According to RPBE//rev-vdW-DF2, the reaction acac* → CH3CCHC(CH3)O* + O* on Al-terminated θ-CuAl2(001) (acac: acetylacetonate) (remark: not checked against measurements; the surface itself rearranges) has a reaction energy at infinite separation of the adsorbed species of -1.32 eV.
At the ωB97M-V//r2SCAN+rVV10 level, the etch step (*Si)2(*SiH)GeH + H(g) → (*Si)2GeH2 + *SiH• (H• breaking the Ge-Si dimer bond, from the Ge side) on Si0.5Ge0.5(100)-(2×1), with one H on each dimer atom (starting geometry around one Ge atom: Ge-H bond of 1.54 Å, Ge-Si bonds of 2.40, 2.41 and 2.44 Å, in a cell of 1.22 nm²) (remark: not checked against measurements; one random arrangement of the alloy) shows a reaction energy from the separated reactants to the product of -1.07 eV.
According to RPBE//rev-vdW-DF2, the elementary step MoOI2* → MoI2* + O* on Si-terminated MoSi2(10-11) (hexagonal phase) (remark: this method puts whole depositions too far uphill) has a reaction energy at infinite separation of the adsorbed species of -0.01 eV.
At the r2SCAN+rVV10//rev-vdW-DF2 level, surface decomposition of Ir(CH2CHCHCH2)* to Ir* + CH2CHCHCH2* over Ir(111) (remark: this method puts whole depositions too far uphill) shows a reaction energy at infinite separation of the adsorbed species of 0.41 eV.
At the rev-vdW-DF2//r2SCAN+rVV10 level, the reaction MoCl5 → MoCl4* + Cl* at a full inhibitor layer of methanesulfonic acid (bound by MeSO3H → CH3SO3* + ½ H2; 5.9 per nm²), less one molecule per cell, on clean Mo(110) surface (surface cell area 1.54 nm²) (remark: not checked against measurements; the reference layer relaxed to a lower form) shows a ΔE_rxn (separated reactants → adsorbed products) of -0.86 eV.
At the r2SCAN+rVV10//rev-vdW-DF2 level, the elementary step CH3CH2OH* + * → CH3CH2O* + H* on Ru(0001) (remark: not checked against measurements) shows a reaction energy at infinite separation of the adsorbed species of -0.83 eV.
According to r2SCAN+rVV10//rev-vdW-DF2, the splitting of surface-bound SiCl into adsorbed chlorine and silicon atoms on Rh(211) (remark: not checked against measurements; the slab's lower magnetic state isn't used) has a reaction energy at infinite separation of the adsorbed species of -0.42 eV.
According to rev-vdW-DF2, *SiH2F2 → *SiH2F + *F on CoSi2(111) (Si-terminated) (remark: not checked against measurements) has a reaction energy at infinite separation of the adsorbed species of -0.39 eV.
At the RPBE//r2SCAN+rVV10 level, the reaction Cl* + H* → HCl(g) (recombinative desorption; both atoms leave one Ge atom) with both atoms from the first of two neighbouring top atoms that aren't dimerised (GeH-Cl and GeH-H) on 2×1-reconstructed Si(001), otherwise H-terminated (2.36 nm² supercell) (remark: not checked against measurements) shows an E_rxn to fully separated products of 0.84 eV, a reaction energy with products still adsorbed of 0.86 eV and a ΔE_des of the gaseous product of -0.02 eV.
At the RPBE//rev-vdW-DF2 level, surface decomposition of W(OH)* to WO* + H* on the Si termination of tetragonal-phase WSi2(112) (remark: this method puts whole depositions too far uphill) shows a reaction energy at infinite separation of the adsorbed species of -0.50 eV.
According to RPBE//rev-vdW-DF2, the reaction SiH(CH3)2* → SiHCH3* + CH3* on W(110) (remark: not checked against measurements) has a reaction energy at infinite separation of the adsorbed species of -0.68 eV.
According to r2SCAN+rVV10, the reaction Hf(NMe2)4 → Hf(NMe2)3* + NMe2* (Hf(NMe2)4 = tetrakis(dimethylamido)hafnium) at a full inhibitor layer of iodoethane (bound by EtI → C2H5* + I*; 2.7 per nm²) on bare Cu(111) (1.48 nm² cell) (remark: not checked against measurements; the inhibitors move aside, over an unknown barrier) has a ΔE_rxn (separated reactants → adsorbed products) of 0.13 eV.
According to RPBE//rev-vdW-DF2, the elementary step Mo(NH)F* → Mo(HF)N* on β-Mo2N(001) with Mo/N termination (remark: this method puts whole depositions too far uphill) has a reaction energy at infinite separation of the adsorbed species of 1.97 eV.
According to optB88-vdW//rev-vdW-DF2, surface scission of the Ni–CH3C(O)CHC(CH2)O bond, Ni(CH3C(O)CHC(CH2)O)* → Ni* + CH3C(O)CHC(CH2)O*, on NiSi(111) with mixed Ni/Si termination (remark: this method puts whole depositions too far uphill) has a reaction energy at infinite separation of the adsorbed species of -0.53 eV.
At the RPBE//rev-vdW-DF2 level, the dissociation of adsorbed Ti(CH3C(CH3)O) into adsorbed Ti and adsorbed CH3C(CH3)O on N/Ti-terminated TiN(100) (remark: this method puts whole depositions too far uphill) shows a reaction energy at infinite separation of the adsorbed species of 1.83 eV.
At the r2SCAN+rVV10 level, the reaction Hf-O + H2 → Hf-H + H-O of one molecule with one Hf-O bond in HfSiO4 glass (representative scissile bond of 2.06 Å, attacked Hf center 6-fold coordinated by O, departing O 3-fold by Hf, angled 111° and 115° from that bond) (remark: this method missed its lab check on reaction energies; a learned potential made the glass; other bonds change too; the search is unsure in glasses with a metal; the attacked bond doesn't fully break) shows a reaction energy ΔE referenced to the isolated molecule and the bare glass, negative if favorable of 1.22 eV.
According to rev-vdW-DF2//r2SCAN+rVV10, the reaction F* + RuO4 → RuO4F* (bound by one of its O in the place of that F) on amorphous Al2O3 with 7.2 F per nm² (1.11 nm² cell) (remark: not checked against measurements; one patch of a glass that a learned potential made; the slab has a lower form) has a ΔE_rxn (separated reactants → adsorbed products) of 0.01 eV.
According to r2SCAN on r2SCAN+rVV10 geometries, the reaction Si-H + HF → Si-F + H2 of one molecule with one Si-H bond in a-SiN:H ([H] = 20 at.%, cell composition Si44N62H26) (average of 3 typical bonds) (remark: the same calculation in r2SCAN+rVV10 missed its lab check on reaction energies; the glass is a bond-switching model) has a ΔEr (free gas + empty glass → reacted glass + free gaseous byproduct, < 0 if favorable) of -1.45 eV.
At the optB88-vdW//rev-vdW-DF2 level, the CH3CH* → CH3* + CH* reaction on silicon-terminated IrSi(011) (axes b < a < c) (remark: not checked against measurements) shows a reaction energy at infinite separation of the adsorbed species of 0.33 eV.
At the optB88-vdW//rev-vdW-DF2 level, the surface reaction Al(C2H5)3F* → Al(C2H5)3* + F* on the Al-terminated γ-TiAl(110) surface (remark: this method puts whole depositions too far uphill) shows a reaction energy at infinite separation of the adsorbed species of 0.46 eV.
According to optB88-vdW//rev-vdW-DF2, HCN_ads → CH_ads + N_ads on silicon-terminated TiSi2(111) with the C54 structure (remark: not checked against measurements) has a reaction energy at infinite separation of the adsorbed species of -0.78 eV.
According to optB88-vdW//r2SCAN+rVV10, the reaction NH2* + nPrCOOH → C4H7O2* + NH3 (nPrCOOH = butanoic acid) on amorphous Si3N4 with 4.3 NH2 and 4.3 NH per nm² (1.16 nm² cell) (remark: not checked against measurements; its edge-sharing tetrahedra may be unusually reactive; one patch of a glass that a learned potential made; the slab has a lower form) has a ΔE_rxn (separated reactants → adsorbed products) of -1.06 eV, a ΔE, separated reactants → separated products of -0.84 eV and a gaseous product desorption energy of 0.22 eV.
According to r2SCAN+rVV10//rev-vdW-DF2, the elementary step HCO* + * → CH* + O* on Co(0001) (remark: not checked against measurements) has a reaction energy at infinite separation of the adsorbed species of -0.61 eV.
According to rev-vdW-DF2, breakdown of CHC(C)C already adsorbed on nickel (111) into CCC* and CH* (remark: not checked against measurements) has a reaction energy at infinite separation of the adsorbed species of -0.46 eV.